Computed values

formula & symmetry & theory & magnetic moment per atom [μB per atom] \\
\hline
orthorhombic ordered Rb$_{0.5}$Li$_{0.5}$Cl & Cmcm & DFT-r2SCAN & 0.00 \\
rhombohedral LaAc$_{3}$Te$_{6}$ & R-3c & r2SCAN+rVV10 & 0.00 \\
monoclinic LaRhSn & C2/m & DFT-r2SCAN & 0.00 \\
hexagonal NbB$_{3}$ & P6/mmm & DFT-r2SCAN & 0.00 \\
tetragonal Li$_{2}$NbReAl$_{2}$ & P4/nmm & DFT-r2SCAN & 0.04 \\
triclinic PdSe$_{2}$I$_{6}$ & P-1 & r2SCAN+rVV10 & 0.00 \\
CaRh3Ge2 & Imma & DFT-r2SCAN & 0.00 \\
tetragonal Cs$_{2}$LuAlO$_{4}$ & I-4 & DFT-r2SCAN & 0.00 \\
monoclinic Fe$_{9}$V$_{3}$O$_{16}$ & P2/m & r2SCAN+U & 0.11 \\
CrRh2VO6 & R3 & r2SCAN+U & 0.50 \\
monoclinic Rb$_{2}$K$_{7}$Cl$_{11}$ & P2/m & r2SCAN+rVV10 & 0.00 \\
PbCoO(PO4) & C2/c & r2SCAN+U & 0.00 \\